N on O's site next to a vacancy of O in wurtzite ZnO (space group P63mc) (charge +1, Cs symmetry) was studied in r2SCAN, where its average distance between the defect N atom and 4 neighboring Zn atoms equals 1.908 angstrom and its total magnetic moment (spin contribution) equals 0 μ_B.